DFT results

Within r2SCAN on HSE06 geometries, Ge_Si-Te_Si in Si-I (charge +1, spin 1/2, about C3v symmetry, nucleus: Si with 4 Si at 2.35 to 2.36 Å, 5.73 Å from the atom with the most spin, mean of 3 alike) (remark: probably depends on the cell's size; sensitive to the k-mesh; the isotropic part lacks core polarization) is found to have a ²⁹Si Fermi contact term of -17.4 MHz and a ²⁹Si anisotropic hyperfine parameter b (with A∥ = a + 2b) of -0.31 MHz.